polar orthorhombic (Pca21) ZrO2 with Gd on 12.5% of the cation sites, Si on 6.25% of the cation sites and compensating vacancies on 3.12% of the O sites, stress-free, one quasi-random Zr26Gd4Si2O62 cell, lowest unconstrained path found for polarization reversal in 32 formula units by HSE06 on r2SCAN+rVV10 geometries (remark: not checked against measurements; the polar phase is strongly distorted; may be too low) -> ΔE_sw (switching barrier) 79.1 meV per formula unit
a-Si:H with 10 at.% H (H₁₂Si₁₀₈ model), one H2O molecule, at one cell's bottleneck, in a ring of 10 Si atoms, centred 1.92 Å from the nearest atom of the undisturbed glass, closest contact O to Si 1.86 Å by r2SCAN+rVV10 (remark: a learned potential made the glass; for the intact gas, which may also react with the glass; the gas is partly an ion, which semilocal DFT favours; a lower path may be missing) -> site-to-site jump distance across the barrier 4.5 Å, Δr_max of the glass atoms (initial to final state of the jump) 0.3 Å, E_m of that single hop from its higher-energy site (coarser settings) 0.59 eV, energy barrier for that single jump from its lower-energy side at coarser settings 2.24 eV
P-doped amorphous SiO2 (PSG) with eight Si atoms for every P atom (simulation cell Si₃₂P₄O₇₄), reaction Si-O + NH3 → Si-NH2 + H-O of one molecule with one Si-O bond, at one 1.61 Å bond picked as typical, with the attacked Si bonded to 4 O, and the leaving O to 2 Si at an angle of 156° to the bond by PBE0-D3(BJ) on r2SCAN+rVV10 geometries (remark: the glass is a bond-switching model) -> computed E_LUMO − E_HOMO at Γ for the starting cell without the molecule 7.85 eV, computed reactant-state energy gap of the cell at the Gamma point (molecule alongside) 6.55 eV
Ta adatom on a free-standing GaSe monolayer containing a single top-layer Se vacancy by r2SCAN+rVV10 (remark: this method missed its lab check; the atom pulls one of the sheet's from its place) -> E_b at the lowest-energy site, relative to the free atom (positive = bound) 6.79 eV, E_TS (through-sheet penetration, free atom = 0) -4.48 eV, relative energy of the deepest site (zero: Ta atom in its bulk) 1.52 eV, energy relative to bulk Ta at the transition state for passing through 3.82 eV, energy at the most stable site relative to an adatom on the pristine sheet -5.41 eV, relative energy of the pass-through transition state (zero: adatom on pristine sheet) -3.10 eV
Sr-doped tetragonal (P42/nmc) Hf₀.₅Zr₀.₅O₂ with Sr on 9.38% of cation sites and compensating vacancies on 4.69% of O sites, stress-free, one quasi-random Zr15Hf14Sr3O61 cell by r2SCAN+rVV10 (remark: the tetragonal cell is distorted, and is tetragonal only on average; nearer to cubic than to tetragonal) -> calculated density 7.838 g/cm^3
amorphous InGaZnO4 of low density (5.24 g/cm³), Zn atom (bonded to 4 O at 1.92 to 2.01 Å), defect-free, quenched sample 3 by LAK on r2SCAN geometries (remark: such values missed their lab check; a learned potential made the glass) -> ⁶⁷Zn NQCC (C_Q) 38.9 MHz
reaction Mo((CH3)3CN)2(N(CH3)2)* → Mo((CH3)3CN)(N(CH3)2)* + (CH3)3CN* on Si-terminated Mo3Si(110) by r2SCAN+rVV10//rev-vdW-DF2 (remark: this method puts whole depositions too far uphill) -> surface reaction energy ΔE, each adsorbate in its own cell -0.54 eV
borophosphosilicate glass with three B and two P to 14 Si (modelled as Si28B6P4O75), one N2 molecule, at one cell's lowest site, centred 3.06 Å from the nearest atom of the undisturbed glass, closest contact N to O 3.03 Å by r2SCAN on r2SCAN+rVV10 geometries (remark: not checked against measurements; the glass is a bond-switching model) -> solution energy E_sol (gas-phase reference, negative = bound) -0.03 eV